Calculated properties

DFT (PBEsol) predicts that a neutral Cl antisite on the Br site in tetragonal BrCl5MnRb2 (I4mm) (36-atom cell, from the pure elements) has a formation energy of -0.30 eV.
DFT (PBEsol) predicts that a neutral As vacancy defect (site 3 of 7) in triclinic Al2As7GaIn4 (P1) (28-atom cell, from the pure elements) has a formation energy of 3.19 eV.
r²SCAN+D3(BJ) gives a neutral Hf vacancy defect (next to 3 C and 3 N) in monoclinic ordered Hf1.5Zr0.5CN (C2/m) (32-atom cell, from the pure elements) (remark: doubtful: it includes the strain energy of another functional's geometry) a formation energy of 5.22 eV.
DFT (PBEsol) predicts that a neutral Al vacancy defect (next to 6 Al, 3 Co and 3 Cu) in rhombohedral Al4CoCu2 (R-3m) (28-atom cell, from the pure elements) has a formation energy of 1.84 eV.
DFT (PBEsol) predicts that a neutral As vacancy defect (site 2 of 4) in orthorhombic As4GaIn5Sb2 (Pmm2) (24-atom cell, from the pure elements) has a formation energy of 2.29 eV.
PET-MAD-S 1.6 (machine-learned potential) predicts that a neutral W antisite on the Ta site in monoclinic TaW5 (C2/m) (36-atom cell, Ta-rich) has a formation energy of 0.31 eV.
r²SCAN+D3(BJ) gives a neutral H interstitial defect in trigonal Cl6K2Nb (P-3m1) (27-atom cell, from the pure elements) a formation energy of 0.43 eV.
optB88-vdW predicts that a neutral Cu antisite on the Pt site (site 1 of 4) in tetragonal CuPt9Zn2 (P4/mmm) (48-atom cell, from the pure elements) (remark: doubtful: it includes the strain energy of another functional's geometry) has a formation energy of 0.02 eV.
DFT (r2SCAN) predicts that a neutral Ni interstitial in orthorhombic Ni3RuSi8 (Fmmm) (24-atom cell, from the pure elements) has a formation energy of 0.29 eV.
OFR2 gives a neutral Pt antisite on the Ir site in hexagonal In3Ir2Mg3Pt (P-62m) (27-atom cell, from the pure elements) (remark: doubtful: it includes the strain energy of another functional's geometry) a formation energy of -0.79 eV.
DFT (r2SCAN) gives a neutral Zn antisite on the Mg site in rhombohedral ordered Mg0.25Cd0.5Zn0.25S (R3m) (32-atom cell, from the pure elements) a formation energy of 1.43 eV.
OFR2 predicts that a neutral Ta vacancy defect (site 2 of 2) in trigonal PtSe8SnTa2 (P3m1) (36-atom cell, from the pure elements) (remark: doubtful: it includes the strain energy of another functional's geometry) has a formation energy of 2.94 eV.